Simulation summary

When an O atom (bonded to 1 In, 1 Ga and 1 Zn; to 2 In, 1 Ga and 1 Zn without the defect; 2.83 Å from the defect) at an O vacancy (charge +2; the missing O was bonded to 1 In, 2 Ga and 1 Zn; nearest metals Ga at 1.9 Å, Ga at 2.0 Å, Zn at 2.1 Å, In at 2.5 Å and Zn at 3.7 Å) in low-density amorphous InGaZnO<sub>4</sub> (5.24 g/cm³) is calculated with LAK on r2SCAN geometries (remark: such values missed their lab check; a learned potential made the glass; includes a lasting rearrangement of the glass), the C_Q(¹⁷O) is 4.40 MHz.